{"compound": "Mg2SnSiN4", "space_group": "I-4, no. 82", "system": "neutral Mg(Si) center, supercell size: 32 atoms", "method": "r²SCAN", "calculated maximum gap around the Fermi energy [eV]": 2.457, "calculated HOMO-LUMO gap [eV]": 0.000}
{"compound": "rutile-type IrO2", "system": "(100) facet, 9.0 Å thick", "method": "PBE", "work function [eV]": 6.3}
{"compound": "FeCoNi", "space_group": "P2/m, no. 10", "system": "(001) facet, 12.2 Å thick", "method": "vdW-DF", "density of states within about 0.2 eV of the Fermi energy [states/eV per atom]": 0.907, "spin polarization near E_F [%]": -67.51, "maximum site-projected spin moment [μB]": 2.825}
{"compound": "rock-salt LiH", "system": "(110) facet, 14.1 Å thick", "method": "LAK", "calculated energy band gap [eV]": 3.8}
{"compound": "Sr2CN2Cl2", "space_group": "C2/m, no. 12", "system": "(010) facet, 6.3 Å thick", "method": "HSE06@PBE", "calculated energy band gap [eV]": 4.1}
{"compound": "NiAl5", "space_group": "P2/m", "system": "(001) surface, 13.1 Å film", "method": "r²SCAN", "remark": "doubtful: the cells may differ in a second way, such as a distortion that only some of them made, so their differences needn't come from the stated change", "E_surf [J m⁻²]": 0.9}
{"compound": "ordered Hf0.25Zr0.75C", "space_group": "Pm-3m, no. 221", "system": "neutral Va(C) center (next to 2 Hf and 4 Zr), 32-atom cell, chemical potentials of the pure elements", "method": "PET-MAD-S 1.6 (machine-learned potential)", "defect formation energy [eV]": 1.2}
{"compound": "ordered Si0.5Ge0.25Sn0.25", "space_group": "R3m, no. 160", "system": "Sb(Sn) center, on 1 of 7 sublattice sites", "method": "PBEsol", "substitutional energy [eV]": 0.5}
{"compound": "KNaSe", "space_group": "F-43m, no. 216", "system": "(110) facet, 7.7 Å thick", "method": "PBEsol", "electron affinity χ [eV]": 2.2}
{"compound": "ZrVSi", "space_group": "P4/nmm, no. 129", "method": "AM05", "remark": "doubtful: it includes the strain energy of another functional's geometry", "ΔH_f [eV atom⁻¹]": -0.8}
{"compound": "SrHg", "space_group": "Pm-3m, no. 221", "system": "(110) facet, 11.4 Å thick", "method": "PBEsol", "remark": "doubtful: it includes the strain energy of another functional's geometry", "E_surf [J m⁻²]": 0.6}
{"compound": "ordered Cd0.5Zn0.5Te", "space_group": "R3m, no. 160", "system": "neutral Va(Te) center (next to 3 Cd and 1 Zn), 28-atom cell, chemical potentials of the pure elements", "method": "revPBE", "remark": "doubtful: it includes the strain energy of another functional's geometry", "defect formation energy [eV]": 1.8}
{"compound": "MgZn4S3O2", "space_group": "Imm2", "method": "PBEsol", "polycrystalline longitudinal elastic wave velocity v_l [km/s]": 5.677, "transverse elastic wave velocity in the polycrystal [km/s]": 2.819, "elastic-constant Debye temperature T_D [K]": 372.8}
{"compound": "AuTl2", "space_group": "I4/mcm, no. 140", "system": "(101) facet, 9.1 Å thick", "method": "optB88-vdW", "work function [eV]": 3.7}
{"compound": "ordered In0.5Ga0.5Se", "space_group": "R3m, no. 160", "method": "revPBE+D3(BJ)", "ΔH_f [eV atom⁻¹]": -0.5}
{"compound": "manganosite (MnO)", "system": "(001) facet, 13.3 Å thick", "method": "PBE", "remark": "not the ground state", "E_surf [J m⁻²]": 0.5}
{"compound": "Cd2ZnS2Se", "space_group": "I-4m2", "system": "(100) surface, 8.1 Å film", "method": "r2SCAN+D4", "remark": "doubtful: it includes the strain energy of another functional's geometry", "E_surf [J m⁻²]": 0.5}
{"compound": "ordered W0.5Mo0.5Se2", "space_group": "P-6m2, no. 187", "system": "neutral Se(W) center, 24-atom cell, chemical potentials of the pure elements", "method": "PBE+rVV10L", "remark": "doubtful: it includes the strain energy of another functional's geometry", "defect formation energy [eV]": 4.9}
{"compound": "NaBiTe2", "space_group": "R-3m, no. 166", "system": "Pb(Bi) center, on 1 of 7 sublattice sites", "method": "PBE", "substitutional energy [eV]": 0.4}
{"compound": "MgZn3S2Te2", "space_group": "P3m1, no. 156", "system": "(11-20) facet, 10.4 Å thick", "method": "PBE", "mean NN distance [Å]": 2.450, "distance between the top and bottom atomic planes of the slab [Å]": 9.182, "minimum interatomic distance [Å]": 2.259}
{"compound": "Ga4Te2SeS", "space_group": "P3m1, no. 156", "system": "neutral Ga(Te) center (site 1 of 2), 32-atom cell, chemical potentials of the pure elements", "method": "BLYP+D3", "remark": "doubtful: it includes the strain energy of another functional's geometry", "defect formation energy [eV]": 1.6}
{"compound": "ordered Ge0.5Si0.5O2", "space_group": "P-421m, no. 113", "system": "(100) facet, 6.5 Å thick", "method": "PBEsol", "E_surf [J m⁻²]": 1.2}
{"compound": "MoWS2Te2", "system": "sheet", "method": "PBEsol", "remark": "doubtful", "electron affinity χ [eV]": 4.7}
{"compound": "CrFeB2", "space_group": "Pmc21, no. 26", "method": "PBEsol", "density of states within about 0.2 eV of the Fermi energy [states/eV per atom]": 0.741, "spin polarization near E_F [%]": -10.60, "maximum site-projected spin moment [μB]": 1.409}